Computed values

| formula | symmetry | case | functional | remark | result |
|---|---|---|---|---|---|
| SnHfTe4 | P-1 | - | r²SCAN | - | density of states within about 0.4 eV of the Fermi energy 0.391 states/eV per atom |
| CdLaSi | Cmcm | - | AM05 | - | density of states within about 0.4 eV of the Fermi energy 0.635 states/eV per atom |
| ZnPdIrCa2 | Cm | - | HSE06 | - | density of states within about 0.4 eV of the Fermi energy 0.286 states/eV per atom |
| Sn3Si2Ge4C3 | Cm | - | SG4 | - | density of states within about 0.4 eV of the Fermi energy 0.087 states/eV per atom; formation energy referenced to the R3m phases of SnGe2C and SnSi2C -35.06 meV/atom |
| TaHfS2Se2 | P2/m | - | MS0 | - | density of states within about 0.4 eV of the Fermi energy 0.375 states/eV per atom |
| Al4Ir5RuMo2 | I4/mmm | uniaxial strain ∥ [100]: +1.6%, transverse dimensions constant | optB88-vdW | - | density of states within about 0.4 eV of the Fermi energy 0.331 states/eV per atom |
| Zr2NbCo6Sn3 | Immm | - | r²SCAN | - | density of states within about 0.4 eV of the Fermi energy 0.144 states/eV per atom; near-E_F spin polarization 94.30 %; largest on-site spin moment 1.339 μB |
| Ti2HfC3 | P-3m1 | - | optB88-vdW | - | density of states within about 0.4 eV of the Fermi energy 0.148 states/eV per atom |
| Be3Fe | P4/mmm | -1.6% uniaxial strain parallel to [110] | WC | not the ground state | density of states within about 0.4 eV of the Fermi energy 0.507 states/eV per atom; largest on-site spin moment 0.960 μB |
| rock-salt ScN | - | - | PBEsol | - | density of states within about 0.4 eV of the Fermi energy 0.041 states/eV per atom |
| W2Cr7V3 | Immm | - | r²SCAN | - | density of states within about 0.4 eV of the Fermi energy 0.595 states/eV per atom; max. Γ phonon freq. (computed cell) 339.1 cm⁻¹; formation energy referenced to the Fm-3m phases of VW3 and VCr3 13.37 meV/atom |
| Ga2In2NP2As | Pmm2 | - | LDA | - | density of states within about 0.4 eV of the Fermi energy 0.046 states/eV per atom; formation energy referenced to the Pmm2 phases of In4NP2As and Ga4NP2As 43.67 meV/atom |
| NiCoCa2N2 | Pmmm | - | OFR2 | - | density of states within about 0.4 eV of the Fermi energy 0.599 states/eV per atom |
| AgCuTi4Zr6 | I4/mmm | - | r²SCAN | - | density of states within about 0.4 eV of the Fermi energy 1.081 states/eV per atom; max. Γ phonon freq. (computed cell) 226.7 cm⁻¹; formation energy referenced to the P4/mmm phases of Zr3Ti2Ag and Zr3Ti2Cu 13.55 meV/atom |
| Ti4ZrV3Ge4 | I-42m | - | PBEsol | - | density of states within about 0.4 eV of the Fermi energy 0.715 states/eV per atom; G_VRH 46.73 GPa; Young's modulus (Voigt–Reuss–Hill average) 127.0 GPa; max. Γ phonon freq. (computed cell) 350.3 cm⁻¹; VRH Poisson's ratio 0.359; longitudinal sound velocity v_l (polycrystalline) 5.721 km/s |
| Pt3MgSe8 | R-3m | - | PBEsol | - | density of states within about 0.4 eV of the Fermi energy 0.447 states/eV per atom |
| In4P3N | P-43m | - | WC | - | density of states within about 0.4 eV of the Fermi energy 0.146 states/eV per atom |
| Au4Nb | C2/m | - | vdW-DF-C09 | - | density of states within about 0.4 eV of the Fermi energy 0.762 states/eV per atom |
| V2Se3Te | P-6m2 | in the Mo2Se3Te lattice | r²SCAN+D3(BJ) | - | density of states within about 0.4 eV of the Fermi energy 0.347 states/eV per atom; near-E_F spin polarization -14.88 %; largest on-site spin moment 1.123 μB |
| YLa4Si2O12 | Cm | - | HSE06 | - | density of states within about 0.4 eV of the Fermi energy 0.328 states/eV per atom |
| Cu3WMo2Ti3Hf3 | Imm2 | - | AM05 | - | density of states within about 0.4 eV of the Fermi energy 0.755 states/eV per atom |
| Rh2ScSi2 | Fmmm | - | BEEF-vdW | - | density of states within about 0.4 eV of the Fermi energy 0.461 states/eV per atom |
| Ir2VTaO8 | Immm | - | PBEsol | - | density of states within about 0.4 eV of the Fermi energy 0.396 states/eV per atom; near-E_F spin polarization 29.00 %; G_VRH 93.39 GPa; Young's modulus (Voigt–Reuss–Hill average) 251.2 GPa; largest on-site spin moment 0.850 μB; VRH Poisson's ratio 0.345 |
| Al2Ga2Sb3P7 | Imm2 | - | TASK | - | density of states within about 0.4 eV of the Fermi energy 0.184 states/eV per atom |
| RuFeSc2 | P4/mmm | - | r²SCAN | - | density of states within about 0.4 eV of the Fermi energy 0.858 states/eV per atom; near-E_F spin polarization -51.48 %; largest on-site spin moment 2.436 μB |
| YGe2 | P2_1/m | - | HSE06 | doubtful | density of states within about 0.4 eV of the Fermi energy 0.302 states/eV per atom |
| PdPt5Ge3 | Amm2 | - | r²SCAN | - | density of states within about 0.4 eV of the Fermi energy 0.224 states/eV per atom; max. Γ phonon freq. (computed cell) 252.5 cm⁻¹ |
| RhIr5Si4 | C2/m | - | PBEsol | - | density of states within about 0.4 eV of the Fermi energy 0.224 states/eV per atom; G_VRH 111.8 GPa; Young's modulus (Voigt–Reuss–Hill average) 293.2 GPa; max. Γ phonon freq. (computed cell) 465.3 cm⁻¹; formation energy referenced to the P-3m1 phases of Ir3Si2 and Rh3Si2 -5.051 meV/atom; VRH Poisson's ratio 0.312 |
| La4Al3Ga | Cm | - | r²SCAN | - | density of states within about 0.4 eV of the Fermi energy 0.975 states/eV per atom; max. Γ phonon freq. (computed cell) 314.3 cm⁻¹ |
| AuCuY10 | I4/mmm | - | AM05 | - | density of states within about 0.4 eV of the Fermi energy 1.490 states/eV per atom |
| A15 NiV3 | - | - | r²SCAN | - | density of states within about 0.4 eV of the Fermi energy 1.267 states/eV per atom |
| Co3CrV2Ta6 | Immm | - | r²SCAN | doubtful | density of states within about 0.4 eV of the Fermi energy 0.692 states/eV per atom; near-E_F spin polarization 51.59 %; max. Γ phonon freq. (computed cell) 279.8 cm⁻¹; largest on-site spin moment 1.350 μB; formation energy referenced to the Fm-3m phases of Ta2CrCo and Ta2VCo 4.745 meV/atom |